{"formula": "O vacancy near the interface of Hf0.5Zr0.5O2 on SiO2 on Si(001)", "case": "1.7 Å into the amorphous SiO2 from interface 3, the second interface of SiO2 with Hf0.5Zr0.5O2, at a site bonded to 2 Si", "xc": "HISS", "remark": "one site in one model; shallow levels aren't counted", "preferred charge state for a Fermi level at the Si valence-band edge [e]": 2, "q at E_F = E_CBM of Si [e]": 0.00}
{"formula": "Ba/Ta co-substituted anatase TiO2 with 1 Ba and 2 Ta on the Ti sublattice per 16 f.u.", "case": "lowest-energy configuration found, zero stress, space group P1, axes of the ideal anatase cell with a ≤ b", "xc": "DFT-PBEsol", "remark": "the same calculation in r2SCAN+rVV10 missed its lab check; the cell is polar, so this may be a frozen ferroelectric's response", "wavenumber of the soft transverse optical phonon polarised along a [cm^-1]": 195, "b-axis soft-mode frequency [cm^-1]": 143, "soft-mode frequency ω_s in the c direction [cm^-1]": 302, "Δε_soft/ε_ion along a": 0.12, "soft-mode fraction of the ionic dielectric constant along b": 0.10, "soft-mode fraction of the ionic dielectric tensor component ε_ion,cc": 0.26}
{"formula": "GaAs (gallium arsenide)", "sg": "F-43m", "case": "extrinsic stacking fault on (111), periodic images 52 Å apart", "xc": "DFT-r2SCAN", "remark": "not checked against measurements; a shift away from the gap comes only from the repetition", "calculated BGN [eV]": 0.009, "valence band edge shift with respect to the perfect crystal [eV]": 0.020, "CBM shift relative to the perfect crystal [eV]": 0.011}
{"formula": "amorphous Ta2O5 with 4.7 OH per nm²", "case": "tetrakis(dimethylamido)hafnium adsorbed on a full inhibitor layer of butanethiol (bound by BuSH + OH* → C4H9S* + H2O; 3.1 per nm²), less one molecule per cell,, 1.27 nm² cell", "xc": "optB88-vdW//r²SCAN+rVV10", "remark": "not checked against measurements; one patch of a glass that a learned potential made; the slab has a lower form", "adsorption energy for molecular (undissociated) adsorption, negative if favorable [eV]": -1.79}
{"formula": "OH-terminated amorphous InGaZnO4 (6.9 OH nm⁻²)", "case": "HfCl4 adsorbed on a full inhibitor layer of (dimethylamino)trimethylsilane (bound by SiMe3(NMe2) + H* → SiC3H9* + C2H7N; 3.4 per nm²), 1.16 nm² periodic slab model", "xc": "ωB97M-V//r²SCAN+rVV10", "remark": "not checked against measurements; one patch of a glass that a learned potential made; the slab has a lower form", "adsorption energy for molecular (undissociated) adsorption, negative if favorable [eV]": -0.43}
{"formula": "amorphous SiO2 of low density", "case": "one N2 molecule, at one cell's lowest site, centred 3.26 Å from the nearest atom of the undisturbed glass, closest contact N to O 3.17 Å", "xc": "r²SCAN+rVV10", "remark": "not checked against measurements; the glass is a bond-switching model", "binding energy of the dissolved species in the host (free gas as zero, negative if bound) [eV]": -0.29, "zero-point energy correction to the solution energy [eV]": 0.02}
{"formula": "In-Ga-Zn oxide (amorphous, 3:1:1 metal atomic ratio)", "case": "Ga atom (bonded to 4 O; 3.69 Å from the defect) at interstitial H (charge -1; as H on metal; nearest metals Zn at 1.7 Å, In at 1.9 Å, In at 3.0 Å, In at 3.3 Å and Ga at 3.4 Å)", "xc": "DFT-r2SCAN", "remark": "not checked against measurements; a learned potential made the glass; usually not the lowest form at this charge; without the cell's charged background, about 0.2 eV higher per unit of positive charge; with the core hole its sign may differ", "Ga 1s BE shift (initial state only) vs. mean Ga BE of the defect-free film [eV]": 0.16, "initial-state Ga 1s core-level shift (CLS) from the same atom's binding energy in the pristine structure [eV]": 0.04}
{"formula": "otherwise adsorbate-free Si(001)-(2×1)", "case": "reaction BCl* → B* + Cl* (decomposition of an adsorbed fragment; the group's Cl moves to a surface Si atom that is bonded to its site) bridging neighbouring atoms of two dimers in one row (Si and Si), 2.36 nm² simulation cell", "xc": "HSE06-D3(BJ)//r²SCAN+rVV10", "remark": "not checked against measurements; a state with two lone dangling bonds may have a lower, spin-polarized form; the surface rearranged as it relaxed", "reaction energy [eV]": 0.32}